First-principles data

Formula	System	Method	Remark	Calculated mean energy of the second-lowest minority-spin In p level in the gap (above the valence band edge) [eV]	Calculated bottom of the second-lowest minority-spin In p level in the gap (above the valence band edge) [eV]	Calculated top of the second-lowest minority-spin In p level in the gap (above the valence band edge) [eV]	Filling of the second-lowest minority-spin In p level in the gap [%]	Share on In of the second-lowest minority-spin In p level in the gap [%]
4H polytype of SiC (P6₃mc) with indium substituted for 2.08% of its carbon atoms (1.0×10²¹ dopants per cm³)	uncharged dopants in a regular array, each on a hexagonal site next to 4 silicon atoms, r2SCAN lattice as before doping, 3m symmetry at the dopant, SOC ignored	LAK on r2SCAN geometries	not checked against measurements; another form is close in energy, and other methods may prefer it	1.88	1.78	1.95	50	32